formula, space group, case, functional, remark, result
intermetallic Ba₄IrCuZn₂(112̄0) surface, "P6̄m2, No. 187", 8.9 Å film, DFT (r2SCAN), -, "near-Fermi-level density of states (DOS, window half-width ≈ 0.2 eV) 0.781 states/eV per atom"
intermetallic Pd₂AuSn₄(101̄1) surface, "R3̄m, No. 166", 11.2 Å film, optB88-vdW, -, "near-Fermi-level density of states (DOS, window half-width ≈ 0.2 eV) 0.325 states/eV per atom"
intermetallic Y₃Pd₃Ag₂(101̄1) surface, "P6₃/mcm, No. 193", 8.8 Å film, DFT-PBEsol, -, "near-Fermi-level density of states (DOS, window half-width ≈ 0.2 eV) 0.635 states/eV per atom"
intermetallic LaPdBi₂, -, "(101)-oriented film, about 8 Å thick (on the ordered crystal's own axes), with Sb for the outermost Bi", HSE12, -, "near-Fermi-level density of states (DOS, window half-width ≈ 0.2 eV) 0.414 states/eV per atom"
intermetallic SrAu₂AgZn₂(112̄0) surface, "P3̄m1, No. 164", 8.9 Å film, hybrid DFT (HSE06), doubtful, "near-Fermi-level density of states (DOS, window half-width ≈ 0.2 eV) 0.381 states/eV per atom"
Hf2NiAg3, P4mm, "(110) surface, 4.8 Å film", DFT-PBEsol, -, "near-Fermi-level density of states (DOS, window half-width ≈ 0.2 eV) 0.758 states/eV per atom; maximum site-projected spin moment 0.000 μB"
intermetallic VMo₄(100) surface, "C2/m, No. 12", 6.3 Å film, DFT (r2SCAN), -, "near-Fermi-level density of states (DOS, window half-width ≈ 0.2 eV) 0.819 states/eV per atom"
intermetallic Y₄CuIn(010) surface, "P2₁/m, No. 11", 10.4 Å film, N12, -, "near-Fermi-level density of states (DOS, window half-width ≈ 0.2 eV) 1.324 states/eV per atom"
indium monobismuthide, "Pmmn, No. 59", -, HISS+SOC, -, "near-Fermi-level density of states (DOS, window half-width ≈ 0.2 eV) 0.419 states/eV per atom; avg. Fermi velocity v_F 10.74 10⁵ m/s"
intermetallic Rh₄CuAl₅(110) surface, "P4/mmm, No. 123", 8.4 Å film, hybrid DFT (HSE06), -, "near-Fermi-level density of states (DOS, window half-width ≈ 0.2 eV) 0.323 states/eV per atom"
Cr3C, Pnma, "(001) surface, 8.9 Å film", DFT (r2SCAN), -, "near-Fermi-level density of states (DOS, window half-width ≈ 0.2 eV) 0.729 states/eV per atom"
HfZr₅N₅ (hafnium zirconium nitride), "C2/m, No. 12", "(100) face, 9.6 Å film", DFT-PBEsol, doubtful, "near-Fermi-level density of states (DOS, window half-width ≈ 0.2 eV) 0.560 states/eV per atom"
intermetallic Hf₅Ru₄Ni(110) surface, "P4/mmm, No. 123", 4.5 Å film, r2SCAN+rVV10, doubtful, "near-Fermi-level density of states (DOS, window half-width ≈ 0.2 eV) 0.553 states/eV per atom"
intermetallic LaAuCu₂(112̄0) surface, "R3m, No. 160", 4.3 Å film, r2SCAN+rVV10, -, "near-Fermi-level density of states (DOS, window half-width ≈ 0.2 eV) 0.524 states/eV per atom"
intermetallic Pd₂ZnIn₂, -, "(100)-oriented film, about 10 Å thick (on the ordered crystal's own axes), with Mg for the outermost In", HISS+SOC, -, "near-Fermi-level density of states (DOS, window half-width ≈ 0.2 eV) 0.249 states/eV per atom"
intermetallic NiAuSn₆(101̄0) surface, "R3̄, No. 148", 3.7 Å film, hybrid DFT (HSE06), doubtful, "near-Fermi-level density of states (DOS, window half-width ≈ 0.2 eV) 0.282 states/eV per atom"
Cu3In, I4/mmm, "(100) surface, 7.6 Å film", DFT (r2SCAN), -, "near-Fermi-level density of states (DOS, window half-width ≈ 0.2 eV) 0.345 states/eV per atom"
intermetallic NbV₅W₄(101) surface, "P4/mmm, No. 123", 12.0 Å film, N12, -, "near-Fermi-level density of states (DOS, window half-width ≈ 0.2 eV) 0.999 states/eV per atom"
intermetallic LaY₄Al₂, "R3̄m, No. 166", -, r2SCAN+SOC, -, "near-Fermi-level density of states (DOS, window half-width ≈ 0.2 eV) 0.820 states/eV per atom"
TaW4Mo, P21/m, "(010) surface, 8.9 Å film", DFT (r2SCAN), -, "near-Fermi-level density of states (DOS, window half-width ≈ 0.2 eV) 0.657 states/eV per atom"
Co2Al3, R-3m, "(10-11) surface, 4.7 Å film", DFT (LDA), -, "near-Fermi-level density of states (DOS, window half-width ≈ 0.2 eV) 0.735 states/eV per atom; maximum site-projected spin moment 1.629 μB"
HfZr3Sb2P2, P3m1, "(11-20) surface, 9.5 Å film", DFT-PBEsol, -, "near-Fermi-level density of states (DOS, window half-width ≈ 0.2 eV) 0.461 states/eV per atom"
intermetallic Ag₇In₆(101̄1) surface, "R3̄m, No. 166", 14.4 Å film, r2SCAN+D4, -, "near-Fermi-level density of states (DOS, window half-width ≈ 0.2 eV) 0.265 states/eV per atom"
intermetallic Rh₅CoAl₄(110) surface, "P4/mmm, No. 123", 8.3 Å film, N12, -, "near-Fermi-level density of states (DOS, window half-width ≈ 0.2 eV) 0.703 states/eV per atom; spin polarization P close to the Fermi level -32.91 %; maximum site-projected spin moment 1.885 μB"
intermetallic TaMo₃(110) surface, "Fm3̄m, No. 225", 11.2 Å film, DFT (r2SCAN), -, "near-Fermi-level density of states (DOS, window half-width ≈ 0.2 eV) 0.707 states/eV per atom"
Fe₂Y₃B₂N₃(100) surface, "I4/mmm, No. 139", 5.1 Å film, hybrid DFT (HSE06), -, "near-Fermi-level density of states (DOS, window half-width ≈ 0.2 eV) 0.182 states/eV per atom; spin polarization P close to the Fermi level 17.23 %; maximum site-projected spin moment 2.785 μB"
intermetallic SrPdNiAl₅(100) surface, "Imm2, No. 44", 10.1 Å film, optPBE-vdW, -, "near-Fermi-level density of states (DOS, window half-width ≈ 0.2 eV) 0.564 states/eV per atom"
HfNbNiSi₂ (hafnium niobium nickel silicide), "C2/m, No. 12", -, OFR2, -, "near-Fermi-level density of states (DOS, window half-width ≈ 0.2 eV) 0.510 states/eV per atom"
PdLaGe₂Si, -, "(100)-oriented film, about 11 Å thick (on the ordered crystal's own axes)", DFT (r2SCAN), -, "near-Fermi-level density of states (DOS, window half-width ≈ 0.2 eV) 0.353 states/eV per atom"
intermetallic IrCo(010) surface, "Pnma, No. 62", 8.4 Å film, HISS, -, "near-Fermi-level density of states (DOS, window half-width ≈ 0.2 eV) 0.364 states/eV per atom; spin polarization P close to the Fermi level -11.60 %; maximum site-projected spin moment 2.500 μB"
MgTi₄N₅ (magnesium titanium nitride), "Immm, No. 71", "(010) face, 8.4 Å film", DFT-PBEsol, -, "near-Fermi-level density of states (DOS, window half-width ≈ 0.2 eV) 0.303 states/eV per atom"
LiTiTe₂ (lithium titanium telluride), "P3̄m1, No. 164", "(112̄0) face, 9.7 Å film", DFT-PBEsol, -, "near-Fermi-level density of states (DOS, window half-width ≈ 0.2 eV) 0.388 states/eV per atom; maximum site-projected spin moment 0.000 μB"